First-principles data

Q: What does HSE06 hybrid DFT give for a nitrogen atom occupying an oxygen lattice site neighboring an indium atom occupying a hafnium lattice site in m-HfO2 (charge +1, spin 1/2, on the O site with 3 Hf at a mean 2.08 Å, about C1 symmetry, nucleus: O with 3 Hf at 2.05 to 2.11 Å, 2.7 Å from the atom with the most spin)?
A: The principal ¹⁷O hyperfine value (smallest in size) is -4.36 MHz, the principal ¹⁷O hyperfine value (middle in size) is -4.43 MHz, the principal ¹⁷O hyperfine value (largest in size) is -19.2 MHz and the core-polarization part of the isotropic ¹⁷O hyperfine coupling is 3.88 MHz.

Task: estimate the HSE06 hybrid DFT result for an iridium atom occupying an aluminum lattice site in alpha-Al2O3 (charge +3, spin 3/2, about C3 symmetry, nucleus: O with 4 Al at 1.84 to 2.03 Å, 3.49 Å from the atom with the most spin, mean of 3 alike).
Answer: principal ¹⁷O hyperfine value (smallest in size) 0.01 MHz, principal ¹⁷O hyperfine value (middle in size) 0.07 MHz, principal ¹⁷O hyperfine value (largest in size) -4.26 MHz and core-polarization part of the isotropic ¹⁷O hyperfine coupling 1.02 MHz

Q: What does HSE06 hybrid DFT give for a sodium atom occupying a magnesium lattice site neighboring a boron atom occupying a magnesium lattice site in rock-salt MgO (charge -1, spin 1/2, about Cs symmetry, nucleus: O with 6 Mg at 2.05 to 2.12 Å, 4.2 Å from the atom with the most spin, mean of 2 alike)?
A: The principal ¹⁷O hyperfine value (smallest in size) is -6.59 MHz, the principal ¹⁷O hyperfine value (middle in size) is -6.62 MHz, the principal ¹⁷O hyperfine value (largest in size) is -7.64 MHz and the core-polarization part of the isotropic ¹⁷O hyperfine coupling is 0.06 MHz.

Q: What does HSE06 hybrid DFT give for a germanium atom occupying a zirconium lattice site neighboring a carbon atom occupying an oxygen lattice site in baddeleyite (ZrO2) (charge +1, spin 1/2, on the O site with 4 Zr at a mean 2.21 Å, about C1 symmetry, nucleus: O with 1 C at 1.41 Å and 3 Zr at 2.15 to 2.43 Å, 1.41 Å from the atom with the most spin) (remark: this charge is never the stable one)?
A: The principal ¹⁷O hyperfine value (smallest in size) is 5.84 MHz, the principal ¹⁷O hyperfine value (middle in size) is 8.09 MHz, the principal ¹⁷O hyperfine value (largest in size) is -58.6 MHz and the core-polarization part of the isotropic ¹⁷O hyperfine coupling is 17.1 MHz.

Task: estimate the HSE06 hybrid DFT result for a zinc atom occupying an yttrium lattice site in cubic Y2O3 in Ia-3, #206 (charge +2, spin 3/2, on the Y site with 6 O at a mean 2.28 Å, about C3 symmetry, nucleus: O with 1 Zn at 1.94 Å and 3 Y at 2.30 to 2.36 Å, 2.91 Å from the atom with the most spin, mean of 3 alike) (remark: a lower, rearranged state exists; the ground state is unsure).
Answer: principal ¹⁷O hyperfine value (smallest in size) -0.07 MHz, principal ¹⁷O hyperfine value (middle in size) 0.91 MHz, principal ¹⁷O hyperfine value (largest in size) -7.07 MHz and core-polarization part of the isotropic ¹⁷O hyperfine coupling 2.39 MHz

Task: estimate the HSE06 hybrid DFT result for a nitrogen atom occupying an oxygen lattice site neighboring a boron atom occupying a silicon lattice site in HfSiO4 in I41/amd, #141 (charge -1, spin 1/2, about Cs symmetry, nucleus: O with 1 Si at 1.62 Å and 2 Hf at 2.11 to 2.25 Å, 2.88 Å from the atom with the most spin, mean of 2 alike).
Answer: principal ¹⁷O hyperfine value (smallest in size) -3.45 MHz, principal ¹⁷O hyperfine value (middle in size) -3.56 MHz, principal ¹⁷O hyperfine value (largest in size) -11.7 MHz and core-polarization part of the isotropic ¹⁷O hyperfine coupling 1.93 MHz

Q: What does HSE06 hybrid DFT give for hydrogen in an interstitial position in ZrSiO4 in I41/amd, #141 (charge 0, spin 1/2, about C1 symmetry, nucleus: O with 1 Si at 1.61 Å and 2 Zr at 2.21 to 2.22 Å, 2.22 Å from the atom with the most spin) (remark: this charge is never the stable one)?
A: The principal ¹⁷O hyperfine value (smallest in size) is 2.23 MHz, the principal ¹⁷O hyperfine value (middle in size) is 7.34 MHz, the principal ¹⁷O hyperfine value (largest in size) is 7.76 MHz and the core-polarization part of the isotropic ¹⁷O hyperfine coupling is 0.57 MHz.

Q: What does HSE06 hybrid DFT give for a strontium atom occupying a hafnium lattice site neighboring a nitrogen atom occupying an oxygen lattice site in HfZrO4 in Pc, #7 (polar orthorhombic phase, Hf and Zr in alternate (001) planes, charge 0, spin 1/2, on the O site with 2 Hf and 1 Zr at a mean 2.11 Å, about C1 symmetry, nucleus: O with 2 Hf at 1.99 to 2.18 Å and 1 Zr at 2.12 Å, 2.72 Å from the atom with the most spin)?
A: The principal ¹⁷O hyperfine value (smallest in size) is -3.43 MHz, the principal ¹⁷O hyperfine value (middle in size) is -3.53 MHz, the principal ¹⁷O hyperfine value (largest in size) is -13.4 MHz and the core-polarization part of the isotropic ¹⁷O hyperfine coupling is 2.48 MHz.

Q: What does HSE06 hybrid DFT give for an osmium atom occupying a titanium lattice site in antiferrodistortive SrTiO3 (charge +3, spin 1/2, about C1 symmetry, nucleus: O with 1 Os at 1.89 Å, 1 Ti at 2.12 Å and 2 Sr at 2.76 to 2.82 Å, 1.89 Å from the atom with the most spin, mean of 2 alike) (remark: some of the distortion may be the host's own)?
A: The principal ¹⁷O hyperfine value (smallest in size) is 9.18 MHz, the principal ¹⁷O hyperfine value (middle in size) is 9.96 MHz, the principal ¹⁷O hyperfine value (largest in size) is -37.5 MHz and the core-polarization part of the isotropic ¹⁷O hyperfine coupling is 12.6 MHz.

Q: What does HSE06 hybrid DFT give for a lithium atom occupying a gallium lattice site neighboring an aluminum atom occupying a gallium lattice site in β-Ga2O3 (charge +1, spin 3/2, on the Ga site with 4 O at a mean 1.84 Å and the Ga site with 6 O at a mean 2.00 Å, about C1 symmetry, nucleus: O with 3 Ga at 1.85 to 2.01 Å, 4.93 Å from the atom with the most spin) (remark: the ground state is unsure)?
A: The principal ¹⁷O hyperfine value (smallest in size) is -3.83 MHz, the principal ¹⁷O hyperfine value (middle in size) is -3.91 MHz, the principal ¹⁷O hyperfine value (largest in size) is -28.7 MHz and the core-polarization part of the isotropic ¹⁷O hyperfine coupling is 6.97 MHz.

Q: What does HSE06 hybrid DFT give for Ga on Si's site next to Mg on Si's site in alpha-quartz SiO2 in P3221 (charge 0, spin 1/2, about C1 symmetry, nucleus: O with 1 O at 1.33 Å and 1 Si at 1.72 Å, 1.33 Å from the atom with the most spin)?
A: The principal ¹⁷O hyperfine value (smallest in size) is 26.3 MHz, the principal ¹⁷O hyperfine value (middle in size) is 30.9 MHz, the principal ¹⁷O hyperfine value (largest in size) is -150 MHz and the core-polarization part of the isotropic ¹⁷O hyperfine coupling is 46.9 MHz.

Task: estimate the HSE06 hybrid DFT result for a strontium atom occupying a lanthanum lattice site neighboring a nitrogen atom occupying an oxygen lattice site in hexagonal La2O3 (charge +3, spin 1/2, on the O site with 4 La at a mean 2.39 Å, about C1 symmetry, nucleus: O with 3 La at 2.36 to 2.40 Å and 1 Sr at 2.42 Å, 3.18 Å from the atom with the most spin).
Answer: principal ¹⁷O hyperfine value (smallest in size) -0.16 MHz, principal ¹⁷O hyperfine value (middle in size) -0.25 MHz, principal ¹⁷O hyperfine value (largest in size) -3.35 MHz and core-polarization part of the isotropic ¹⁷O hyperfine coupling 0.60 MHz